At the MACE-MPA-0 (machine-learned potential) level, Cu2In2SnSb [P-4m2, No. 115] shows a minimum optical phonon frequency ω_min at the Γ point (imaginary modes negative) of 49.41 cm^-1.